Relaxed structures from a DFT study of Hf at the coincidence interface of Ru(0001) with O-terminated α-quartz SiO2(0001)

They can include metastable forms and reference structures, such as a clean host or a free molecule. Learned potentials proposed many of the starting structures, and made any amorphous part.

A periodic cell (HfO48Ru90Si20), relaxed in r2SCAN with the first 25 atoms held:
159
Lattice="9.4652 2.342 0 -6.7608 7.0261 0 0.3336 -0.0335 25.4261" pbc="T T T"
Si 2.09 1.326 21.896
Si 6.592 3.058 21.914
Si 3.557 6.033 21.892
Si -1.089 5.077 21.99
O 6.552 4.449 22.728
O 3.452 4.636 22.679
O 1.813 2.608 22.83
O -4.709 7.048 22.891
O 6.249 1.89 23.028
O -1.665 6.231 23.013
O 3.222 7.204 22.991
O -0.812 3.856 23.058
Ru -3.401 7.061 24.588
Ru -0.599 7.055 24.646
Ru 7.449 2.318 24.739
Ru -0.624 2.4 24.715
Ru 2.076 2.408 24.726
Ru 4.856 2.367 24.683
Ru -1.95 4.682 24.677
Ru 0.694 4.678 24.705
Ru 3.458 4.68 24.659
Ru 6.185 4.686 24.655
Ru 2.101 7.044 24.679
Ru -5.979 7.071 24.673
Ru 4.692 7.06 24.674
Ru 1.764 0.832 1.288
Ru -2.318 3.177 1.3
Ru 0.404 3.175 1.325
Ru 3.117 3.18 1.302
Ru 5.808 3.2 1.317
Ru 8.524 3.175 1.296
Ru -3.659 5.539 1.263
Ru -0.959 5.541 1.281
Ru 1.753 5.519 1.278
Ru 4.462 5.524 1.279
Ru -2.298 7.857 1.275
Ru 0.399 7.861 1.325
Ru 3.089 7.87 1.309
Ru -0.953 2.402 3.441
Ru 1.768 2.403 3.428
Ru 4.458 2.402 3.425
Ru 7.17 2.41 3.439
Ru -2.312 4.75 3.412
Ru 3.11 4.747 3.436
Ru 0.41 4.754 3.42
Ru 5.801 4.754 3.431
Ru -6.354 7.094 3.433
Ru -3.647 7.086 3.422
Ru -0.952 7.09 3.445
Ru 1.756 7.078 3.428
Ru 4.466 7.085 3.424
Ru 1.766 0.839 5.568
Ru -2.301 3.184 5.562
Ru 0.412 3.183 5.565
Ru 3.117 3.189 5.567
Ru 5.812 3.181 5.592
Ru 8.523 3.183 5.56
Ru -3.649 5.529 5.579
Ru -0.947 5.525 5.566
Ru 1.762 5.523 5.58
Ru 4.462 5.528 5.574
Ru -2.295 7.867 5.568
Ru 0.406 7.867 5.566
Ru 3.117 7.865 5.578
Ru -0.942 2.409 7.695
Ru 1.77 2.396 7.698
Ru 4.472 2.399 7.719
Ru 7.168 2.403 7.693
Ru -2.287 4.748 7.697
Ru 0.411 4.745 7.687
Ru 3.119 4.75 7.729
Ru 5.811 4.732 7.71
Ru -6.335 7.094 7.7
Ru -3.639 7.087 7.702
Ru -0.947 7.093 7.725
Ru 1.762 7.083 7.688
Ru 4.483 7.08 7.716
Ru -2.298 3.171 9.806
Ru 0.401 3.163 9.799
Ru 8.526 3.197 9.793
Ru -0.943 5.55 9.824
Ru 1.76 5.528 9.841
Ru 0.399 7.858 9.822
Ru 3.127 7.855 9.796
Ru 1.806 0.83 9.851
Ru 5.82 3.15 9.872
Ru 3.141 3.207 9.855
Ru 4.456 5.51 9.869
Ru -3.616 5.559 9.855
Ru -2.289 7.864 9.867
Ru 1.76 2.409 11.84
Ru 0.453 4.677 11.82
Ru -6.403 7.049 11.787
Ru 1.823 7.093 11.829
Ru 4.478 7.144 11.843
Ru -0.929 2.413 11.859
Ru 7.276 2.438 11.872
Ru 4.459 2.544 11.949
Ru -2.304 4.656 11.861
Ru 5.854 4.773 11.892
Ru 3.005 4.752 11.989
Ru -3.758 6.987 12.072
Hf -0.907 7.064 12.415
O 4.401 1.052 13.502
O -3.042 3.624 13.556
O 1.451 4.684 13.605
O 2.069 9.112 13.553
O -4.526 5.756 13.727
O -0.83 2.325 13.825
O 3.806 3.45 13.752
O 0.137 6.911 14.076
Si -0.39 0.988 14.603
Si -3.692 4.664 14.624
Si 4.351 2.258 14.688
Si 0.993 5.735 14.773
O 1.142 1.225 15.091
O 5.822 2.65 15.192
O -2.483 5.367 15.448
O 2.28 6.399 15.472
O 4.862 6.172 15.666
O 3.527 1.679 15.931
O 0.109 4.943 15.863
O 8.29 2.931 15.96
Si 2.018 1.357 16.436
Si 6.812 2.559 16.466
Si -1.355 4.925 16.533
Si 3.48 6.049 16.485
O -1.633 3.435 17.069
O 3.255 4.558 17.066
O -0.039 8.093 17.062
O -4.794 7.008 17.261
O 1.585 2.565 17.422
O 6.43 3.62 17.624
O 3.475 7.064 17.727
O -1.403 5.961 17.771
Si 2.353 3.78 18.171
Si 7.182 4.905 18.261
Si -0.76 7.342 18.298
Si -5.482 6.09 18.4
O 4.815 1.205 18.905
O 1.246 4.734 18.863
O 6.067 5.782 19.017
O 2.663 9.111 19.036
O -1.132 2.117 19.303
O 3.307 3.267 19.355
O 0.355 7.099 19.439
O -4.347 5.815 19.524
Si 4.304 2.218 20.046
Si 1.156 5.84 20.044
Si -0.424 0.9 20.097
Si -3.57 4.552 20.171
O 2.627 6.215 20.573
O 0.967 1.368 20.742
O 5.534 3.026 20.698
O -2.112 4.922 20.761
O 3.542 1.375 21.188
O 8.05 2.733 21.268
O 0.357 5.351 21.355
O 5.057 6.317 21.398

A periodic cell (HfO48Ru90Si20), relaxed in r2SCAN with the first 25 atoms held:
159
Lattice="9.4652 2.342 0 -6.7608 7.0261 0 0.3336 -0.0335 25.4261" pbc="T T T"
Si 2.09 1.326 21.896
Si 6.592 3.058 21.914
Si 3.557 6.033 21.892
Si -1.089 5.077 21.99
O 6.552 4.449 22.728
O 3.452 4.636 22.679
O 1.813 2.608 22.83
O -4.709 7.048 22.891
O 6.249 1.89 23.028
O -1.665 6.231 23.013
O 3.222 7.204 22.991
O -0.812 3.856 23.058
Ru -3.401 7.061 24.588
Ru -0.599 7.055 24.646
Ru 7.449 2.318 24.739
Ru -0.624 2.4 24.715
Ru 2.076 2.408 24.726
Ru 4.856 2.367 24.683
Ru -1.95 4.682 24.677
Ru 0.694 4.678 24.705
Ru 3.458 4.68 24.659
Ru 6.185 4.686 24.655
Ru 2.101 7.044 24.679
Ru -5.979 7.071 24.673
Ru 4.692 7.06 24.674
Ru 1.755 0.839 1.288
Ru -2.325 3.184 1.297
Ru 0.395 3.181 1.319
Ru 3.11 3.185 1.302
Ru 5.801 3.208 1.316
Ru 8.515 3.182 1.292
Ru -3.668 5.545 1.26
Ru -0.968 5.545 1.285
Ru 1.747 5.525 1.278
Ru 4.454 5.53 1.278
Ru -2.308 7.863 1.276
Ru 0.393 7.867 1.325
Ru 3.08 7.876 1.309
Ru 0.388 0.085 3.428
Ru 1.746 2.413 3.424
Ru 4.439 2.416 3.428
Ru 7.151 2.427 3.438
Ru -2.329 4.763 3.413
Ru 0.39 4.764 3.418
Ru 3.091 4.758 3.432
Ru 5.784 4.766 3.425
Ru -3.666 7.103 3.424
Ru -0.97 7.102 3.427
Ru 1.735 7.093 3.428
Ru 4.448 7.1 3.42
Ru -0.97 2.416 3.456
Ru 1.735 0.866 5.585
Ru -2.329 3.209 5.56
Ru 0.379 3.208 5.566
Ru 3.087 3.207 5.565
Ru 5.782 3.207 5.589
Ru 8.492 3.206 5.561
Ru -0.975 5.549 5.577
Ru 1.73 5.548 5.565
Ru -3.683 5.556 5.559
Ru 4.432 5.552 5.561
Ru -2.327 7.891 5.565
Ru 0.372 7.887 5.561
Ru 3.084 7.889 5.569
Ru 0.379 0.1 7.682
Ru -0.982 2.437 7.702
Ru 1.72 2.431 7.7
Ru 4.431 2.422 7.725
Ru 7.132 2.436 7.696
Ru -2.33 4.776 7.691
Ru 0.362 4.773 7.691
Ru 3.084 4.774 7.706
Ru 5.776 4.771 7.688
Ru -3.674 7.134 7.716
Ru -0.996 7.126 7.709
Ru 1.717 7.125 7.693
Ru 4.427 7.114 7.695
Ru -2.323 3.194 9.803
Ru 0.321 3.183 9.829
Ru 3.094 3.238 9.833
Ru 8.483 3.257 9.805
Ru -3.706 5.589 9.813
Ru -0.985 5.586 9.839
Ru 1.742 5.559 9.794
Ru 4.407 5.564 9.827
Ru 0.344 7.887 9.822
Ru 3.066 7.892 9.793
Ru 1.744 0.875 9.857
Ru 5.768 3.21 9.859
Ru -2.343 7.895 9.908
Ru 0.355 0.083 11.801
Ru 7.175 2.468 11.843
Ru -2.339 4.768 11.796
Ru 0.404 4.764 11.812
Ru 1.665 7.137 11.819
Ru 4.428 7.184 11.835
Ru 1.725 2.439 11.851
Ru 2.984 4.771 11.902
Ru 5.735 4.821 11.858
Ru 4.411 2.585 11.951
Ru -3.76 7.039 12.01
Ru -0.859 7.085 12.003
Hf -1.067 2.503 12.71
O -2.198 8.016 13.394
O -2.802 3.526 13.544
O 8.809 2.803 13.556
O 1.554 4.59 13.573
O -4.446 5.586 13.699
O 0.578 7.017 13.659
O 4.019 3.383 13.831
Si 4.633 2.137 14.641
O -0.513 2.679 14.613
Si -3.563 4.563 14.601
Si 1.157 5.806 14.603
Si -0.135 1.158 14.96
O 6.141 2.506 15.107
O 1.449 1.04 15.194
O 2.46 6.394 15.347
O -2.428 5.352 15.426
O 5.024 6.024 15.622
O 0.151 5.27 15.742
O 3.847 1.613 15.951
O 8.555 2.791 16.171
Si 3.62 6.095 16.422
Si 2.341 1.38 16.501
Si 6.99 2.539 16.489
Si -1.25 5.022 16.495
O -1.434 3.541 17.108
O 3.376 4.696 17.169
O 0.068 8.13 17.171
O 1.783 2.681 17.284
O 6.528 3.73 17.477
O -4.519 7.172 17.507
O 3.642 7.251 17.528
O -1.386 6.039 17.742
Si -2.19 2.631 18.208
Si 2.423 3.872 18.175
Si -0.749 7.387 18.34
Si -5.383 6.164 18.421
O 1.254 4.783 18.828
O 4.818 1.273 18.894
O 6.124 5.813 18.96
O 2.708 9.111 19.023
O -1.1 2.11 19.278
O 3.287 3.308 19.403
O 0.306 7.105 19.526
O -4.364 5.782 19.611
Si -0.413 0.892 20.085
Si 4.295 2.248 20.063
Si 1.149 5.843 20.058
Si -3.556 4.512 20.176
O 2.624 6.223 20.572
O 0.968 1.369 20.744
O 5.528 3.049 20.706
O -2.104 4.899 20.765
O 3.543 1.376 21.187
O 8.042 2.731 21.244
O 0.369 5.307 21.36
O 5.064 6.239 21.378

A periodic cell (HfO48Ru91Si20), relaxed in r2SCAN with the first 25 atoms held:
160
Lattice="9.4652 2.342 0 -6.7608 7.0261 0 0.3336 -0.0335 25.4261" pbc="T T T"
Si 2.09 1.326 21.896
Si 6.592 3.058 21.914
Si 3.557 6.033 21.892
Si -1.089 5.077 21.99
O 6.552 4.449 22.728
O 3.452 4.636 22.679
O 1.813 2.608 22.83
O -4.709 7.048 22.891
O 6.249 1.89 23.028
O -1.665 6.231 23.013
O 3.222 7.204 22.991
O -0.812 3.856 23.058
Ru -3.401 7.061 24.588
Ru -0.599 7.055 24.646
Ru 7.449 2.318 24.739
Ru -0.624 2.4 24.715
Ru 2.076 2.408 24.726
Ru 4.856 2.367 24.683
Ru -1.95 4.682 24.677
Ru 0.694 4.678 24.705
Ru 3.458 4.68 24.659
Ru 6.185 4.686 24.655
Ru 2.101 7.044 24.679
Ru -5.979 7.071 24.673
Ru 4.692 7.06 24.674
Ru 1.756 0.822 1.285
Ru -2.325 3.166 1.297
Ru 0.394 3.163 1.319
Ru 3.109 3.168 1.3
Ru 5.8 3.19 1.313
Ru 8.515 3.165 1.292
Ru -3.668 5.526 1.259
Ru -0.969 5.528 1.282
Ru 1.746 5.508 1.273
Ru 4.455 5.514 1.275
Ru -2.307 7.847 1.274
Ru 0.392 7.85 1.322
Ru 3.079 7.859 1.306
Ru -0.972 2.375 3.438
Ru 1.745 2.375 3.422
Ru 4.436 2.375 3.419
Ru 7.15 2.386 3.435
Ru -2.333 4.722 3.412
Ru 0.391 4.724 3.415
Ru 3.089 4.719 3.427
Ru 5.782 4.73 3.428
Ru -6.375 7.068 3.428
Ru -3.668 7.061 3.417
Ru -0.97 7.062 3.42
Ru 1.735 7.052 3.425
Ru 4.445 7.059 3.417
Ru 1.732 0.796 5.562
Ru -2.328 3.143 5.56
Ru 0.377 3.142 5.562
Ru 3.08 3.142 5.557
Ru 5.782 3.138 5.568
Ru 8.491 3.141 5.557
Ru -3.683 5.484 5.554
Ru -0.979 5.479 5.555
Ru 1.725 5.479 5.558
Ru 4.428 5.487 5.56
Ru -2.33 7.82 5.554
Ru 0.374 7.82 5.552
Ru 3.08 7.823 5.562
Ru -0.983 2.34 7.697
Ru 1.718 2.34 7.694
Ru 4.411 2.333 7.684
Ru 7.139 2.337 7.679
Ru -2.336 4.685 7.699
Ru 0.358 4.682 7.693
Ru 3.07 4.682 7.696
Ru 5.766 4.688 7.688
Ru -6.389 7.03 7.691
Ru -3.687 7.02 7.697
Ru -0.99 7.015 7.685
Ru 1.724 7.027 7.69
Ru 4.426 7.029 7.691
Ru 1.731 0.765 9.843
Ru -2.345 3.096 9.811
Ru 0.35 3.089 9.832
Ru 3.067 3.124 9.831
Ru 5.766 3.083 9.773
Ru 8.477 3.106 9.821
Ru -1.001 5.447 9.845
Ru 1.719 5.443 9.829
Ru 4.387 5.466 9.818
Ru -2.349 7.776 9.824
Ru 0.352 7.779 9.8
Ru 3.074 7.788 9.82
Ru -3.691 5.448 9.85
Ru 1.701 2.321 11.848
Ru 4.417 2.281 11.828
Ru 7.111 2.328 11.815
Ru 0.394 4.609 11.832
Ru 5.73 4.623 11.773
Ru -6.45 6.982 11.835
Ru 1.652 7.004 11.838
Ru -1.026 2.278 11.912
Ru -2.344 4.586 11.88
Ru 3.018 4.662 11.931
Ru -3.705 6.945 11.912
Ru -0.956 7.003 11.89
Ru 4.432 7.025 11.884
O 1.457 4.432 13.642
O 0.467 6.883 13.622
O 4.379 1.451 13.673
O 2.566 9.043 13.746
O -4.335 6.135 13.767
O -2.461 4.306 13.989
O -1.219 2.005 14.146
Hf 6.221 4.753 14.285
O 4.309 4.018 14.572
Si 1.041 5.703 14.593
Si -0.189 0.892 14.772
Si -3.512 5.257 14.787
Si 4.534 2.463 14.898
O 1.25 1.528 15.18
O 6.191 2.642 15.241
O 2.348 6.268 15.37
O 5.033 6.337 15.445
O -0.064 5.282 15.702
O -2.658 5.885 15.993
O 3.716 1.886 16.152
O 8.631 2.709 16.18
Si 3.617 6.221 16.339
Si 2.143 1.722 16.519
Si 7.105 2.484 16.603
Si -1.341 5.172 16.663
O -1.615 3.6 17.005
O 0.055 8.072 17.216
O 1.69 3.082 17.254
O 3.578 4.925 17.295
O 3.663 7.514 17.279
O 1.994 0.511 17.551
O 6.635 3.691 17.567
O -1.2 5.961 18.057
Si -2.158 2.671 18.233
Si 2.492 4.115 18.198
Si -5.428 6.308 18.349
Si -0.731 7.439 18.483
O 1.339 5.068 18.8
O 4.789 1.332 18.884
O 6.143 5.806 18.993
O 2.642 9.095 19.046
O -0.99 2.202 19.242
O 3.267 3.386 19.402
O -4.342 5.809 19.442
O 0.302 7.307 19.711
Si -0.405 0.931 20.076
Si 4.266 2.308 20.061
Si -3.569 4.572 20.146
Si 1.145 5.99 20.114
O 2.625 6.321 20.608
O 0.991 1.353 20.723
O 5.521 3.071 20.706
O -2.13 4.957 20.77
O 3.534 1.407 21.171
O 8.037 2.796 21.221
O 0.362 5.301 21.333
O 5.044 6.304 21.342

A slab (HfO48Ru90Si20), relaxed in r2SCAN with the first 25 atoms held:
159
Lattice="9.4652 2.342 0 -6.7608 7.0261 0 0 0 37.14" pbc="T T F"
Si 2.09 1.326 15.209
Si 6.592 3.058 15.228
Si 3.557 6.033 15.206
Si -1.089 5.077 15.303
O 6.552 4.449 16.041
O 3.452 4.636 15.992
O 1.813 2.608 16.143
O -4.709 7.048 16.205
O 6.249 1.89 16.342
O -1.665 6.231 16.326
O 3.222 7.204 16.305
O -0.812 3.856 16.372
Ru -3.401 7.061 17.901
Ru -0.624 2.4 18.028
Ru 2.076 2.408 18.04
Ru 4.856 2.367 17.996
Ru -1.95 4.682 17.99
Ru 0.694 4.678 18.018
Ru 3.458 4.68 17.973
Ru 6.185 4.686 17.969
Ru 2.101 7.044 17.993
Ru -5.979 7.071 17.987
Ru -0.599 7.055 17.959
Ru 4.692 7.06 17.988
Ru 7.449 2.318 18.052
O -1.028 1.629 6.495
O 3.567 2.668 6.601
O -4.173 4.885 6.569
O 0.577 6.057 6.558
O -0.003 7.232 7.497
O -1.492 2.719 7.59
O 3.1 3.803 7.646
O -4.781 6.005 7.559
Si -0.612 1.428 8.045
Si 4.045 2.576 8.145
Si -3.843 4.815 8.15
Si 0.9 6.045 8.142
O 0.888 1.578 8.555
O 5.557 2.834 8.574
O -2.418 5.2 8.749
O 2.344 6.384 8.729
O 8.15 2.68 8.996
O 4.934 6.063 9.122
O 3.421 1.505 9.177
O 0.187 5.011 9.156
Si 6.694 2.538 9.674
Si 1.921 1.338 9.765
Si -1.274 4.869 9.831
Si 3.468 5.97 9.804
O -0.184 8.07 10.274
O -1.436 3.366 10.401
O 3.211 4.479 10.377
O -4.974 6.907 10.442
O 1.649 2.445 10.915
O 6.556 3.59 10.899
O -1.415 5.906 11.069
O 3.397 6.968 11.071
Si 2.36 3.743 11.549
Si -2.201 2.537 11.562
Si -0.809 7.319 11.563
Si -5.544 6.022 11.675
O 1.245 4.709 12.206
O -1.982 8.204 12.214
O 6.136 5.782 12.27
O 2.642 9.064 12.37
O -1.115 2.092 12.667
O 3.358 3.321 12.733
O -4.345 5.785 12.748
O 0.353 7.097 12.669
Si 1.144 5.861 13.34
Si -0.417 0.859 13.432
Si 4.316 2.204 13.368
Si -3.562 4.538 13.433
O 2.6 6.241 13.905
O 0.984 1.334 14.049
O 5.572 2.991 13.991
O -2.129 4.922 14.083
O 3.552 1.376 14.519
O 8.068 2.717 14.624
O 5.039 6.296 14.645
O 0.337 5.393 14.656
Ru -0.609 0.802 20.036
Ru 2.095 0.803 20.026
Ru -1.986 3.145 20.042
Ru 3.447 3.146 20.045
Ru -3.327 5.504 20.006
Ru -0.628 5.507 20.025
Ru 2.084 5.485 20.018
Ru 4.794 5.493 20.02
Ru -1.968 7.827 20.02
Ru 3.419 7.838 20.049
Ru 0.735 3.143 20.061
Ru 6.14 3.169 20.057
Ru 0.732 7.831 20.069
Ru -0.623 2.369 22.184
Ru 2.092 2.372 22.192
Ru 4.783 2.369 22.17
Ru 7.5 2.381 22.185
Ru -1.984 4.719 22.157
Ru 0.74 4.718 22.166
Ru 3.437 4.716 22.175
Ru 6.13 4.724 22.173
Ru 2.083 7.047 22.172
Ru -6.029 7.065 22.177
Ru -3.319 7.059 22.164
Ru -0.624 7.058 22.169
Ru 4.79 7.054 22.164
Ru -0.617 0.812 24.33
Ru 2.088 0.812 24.323
Ru -1.974 3.154 24.317
Ru 0.733 3.154 24.321
Ru 3.436 3.155 24.318
Ru 6.142 3.152 24.322
Ru -3.324 5.497 24.313
Ru -0.622 5.499 24.311
Ru 2.084 5.494 24.33
Ru 4.788 5.502 24.317
Ru -1.973 7.837 24.33
Ru 0.732 7.838 24.321
Ru 3.435 7.835 24.32
Ru -0.619 2.37 26.446
Ru 4.79 2.369 26.445
Ru -1.966 4.715 26.446
Ru 0.736 4.719 26.444
Ru 3.432 4.718 26.448
Ru 6.137 4.714 26.446
Ru -6.031 7.061 26.448
Ru -3.319 7.06 26.444
Ru 4.788 7.064 26.448
Ru 2.085 2.375 26.477
Ru 7.502 2.375 26.463
Ru -0.625 7.065 26.458
Ru 2.083 7.051 26.458
Ru -0.603 0.823 28.606
Ru 2.083 0.82 28.589
Ru 3.435 3.149 28.588
Ru -1.976 3.153 28.571
Ru 0.74 3.155 28.59
Ru 6.15 3.153 28.581
Ru -3.319 5.494 28.572
Ru -0.62 5.505 28.581
Ru 2.086 5.479 28.605
Ru 4.792 5.502 28.57
Ru -1.987 7.847 28.607
Ru 0.733 7.839 28.592
Ru 3.432 7.834 28.582
Ru -1.938 4.728 30.624
Ru 6.134 4.681 30.625
Ru 2.108 7.038 30.649
Ru -0.648 7.053 30.65
Ru 4.765 7.083 30.625
Ru -0.7 2.376 30.65
Ru 4.864 2.363 30.651
Ru 7.504 2.402 30.651
Ru 0.708 4.783 30.65
Ru 3.477 4.787 30.652
Ru -6.074 7.002 30.651
Ru -3.283 6.993 30.65
Hf 2.086 2.376 30.954
